Calculated properties

1. rutile SnO2 (P42/mnm), Rh on Sn's site, in its lowest form at each charge: DFT-HSE06 (remark: not checked against measurements) lowest principal value of the elastic dipole (positive if it expands the crystal) (charge -1, Fermi level at the valence band top) -3.5 eV, middle principal value of the elastic dipole (positive if it expands the crystal) (charge -1, Fermi level at the valence band top) -3.1 eV, highest principal value of the elastic dipole (positive if it expands the crystal) (charge -1, Fermi level at the valence band top) -1.9 eV
2. Mo(110)/w-Al0.67Sc0.33N(0001)/Mo(110) capacitor in short circuit, 8 cation planes thick, ordered alloy with zigzag chains of the rarer cation, bcc Mo strained to fit the film, abrupt single-domain model, with Al in place of the metal of the electrode's first plane at its top interface, at the bottom electrode: RPBE on r2SCAN+rVV10 geometries (remark: the same calculation in r2SCAN+rVV10 missed its lab check; an electrode reconstructed; includes any change in the interface's bonding) change in the electron barrier on polarization switching (pointing away from the electrode minus toward it) -0.40 eV
3. alpha-MoTe2, interstitial Ni atom (Ni_i): r2SCAN+rVV10 with HSE06 band edges (remark: a lower state may be missing) zero phonon line (electron capture at charge +1) 0.88 eV, relaxation energy (electron capture at charge +1) 0.05 eV, emission width at 300 K (electron capture at charge +1) 0.12 eV
4. Mg solute at the Σ9(221)[1-10] STGB in fcc Ir, Ir substitutional site, 3.7 Å off the boundary plane, 1 solute/0.89 nm²: DFT-r2SCAN (remark: this method missed its lab check) segregation energy from a substitutional site in bulk Ir (negative if bound) -0.24 eV